Calculations on In5P2As3 (Cm) (at 6 GPa) with HSE06 hybrid DFT yield a wavenumber of the lowest-lying optical phonon at the Brillouin zone centre (negative if imaginary) of 46.68 cm^-1. Calculations on Na₂MgHgF₆ (R3, #146) with DFT-LDA (remark: without LO-TO splitting) yield a highest phonon wavenumber at q = 0 (without LO–TO splitting) of 469 cm^-1. With HSE06 hybrid DFT, we obtain for Sr4ZnIn (P4/mmm) (+1.2% uniaxial strain along [001]) (remark: without LO-TO splitting) a highest phonon wavenumber at q = 0 (without LO–TO splitting) of 112 cm^-1. Calculations on Rb₂Pt (Fm3̄m, #225) with DFT-LDA yield a computed band gap of 1.58 eV. With r2SCAN meta-GGA, we obtain for BaGa₂Sb (P4mm, #99) an in-plane ρλ product of 24.69 10⁻¹⁶ Ω m² and a ρ_0λ along c of 392.9 10⁻¹⁶ Ω m². Calculations on Al₇As₅Sb₂ (R3m, #160) (at 6 GPa) with r2SCAN meta-GGA (remark: without LO-TO splitting) yield a highest phonon wavenumber at q = 0 (without LO–TO splitting) of 418 cm^-1. With SevenNet-0 (machine-learned potential), we obtain for AgInGe₂O₆ (R3, #146) a C44 of 46.32 GPa, a ν_H of 0.306, a polycrystalline longitudinal elastic wave velocity v_l of 5.380 km/s, a polycrystalline transverse sound velocity of 2.844 km/s and a θ_D from elastic constants of 424.4 K. With r2SCAN+SOC, we obtain for Ca₂CdSi (Fm3̄m, #225) a volume of 24.9 Å³ per atom. With mTASK, we obtain for LaYMo₂N₆ (Pm, #6) (+2.4% [001] uniaxial strain) a computed band gap of 1.73 eV. Calculations on SnTa2S4Se2 (C2/m) with BEEF-vdW yield a formation enthalpy of -0.73 eV per atom. Calculations on Na₃TeO₃F₃ (R3, #146) with WC yield a computed band gap of 2.78 eV. Calculations on Cs₂MgPbCl₆ (Fm3̄m, #225) with HSE06 hybrid DFT yield a unit cell dimension a of 10.76 Å, a ρ_calc of 3.785 g cm⁻³ and a nearest-neighbor distance averaged over all atoms of 2.810 Å.